Computed values

HISS predicts that extra O atom at an interstitial site near the amorphous SiO2/amorphous InGaZnO4 interface (2.9 Å into the amorphous InGaZnO4 from interface 2, bonded to 2 O + 1 Zn at charge +2, bonded to 1 In + 1 Si + 2 Zn at charge -2) (remark: one site in one model; its depth differs with its charge; the same calculation in HSE06 missed its lab check) has a trap energy ET − EV for the +2/+1 transition, with respect to the a-InGaZnO4 valence band of 1.11 eV and a trap energy ET − EV for the +1/0 transition, with respect to the a-InGaZnO4 valence band of 1.60 eV.
r2SCAN predicts that O vacancy in the vicinity of the a-InGaZnO4/a-Al2O3 interface (2.0 Å into the amorphous Al2O3 from interface 2, at a site bonded to 2 Al) (remark: one site in one model; one charge is only metastable; the same calculation in HSE06 missed its lab check) has a trap energy ET − EV for the +1/0 transition, with respect to the a-InGaZnO4 valence band of 2.06 eV.